Calculated properties

formula, case, method, remark, "surface reaction energy ΔE, each adsorbate in its own cell [eV]"
surface reaction IrO(Me-amd)(ads) → IrO(ads) + Me-amd(ads) on Ir(111), "Me-amd: N,N'-dimethylacetamidinate", rev-vdW-DF2, this method puts whole depositions too far uphill, -0.44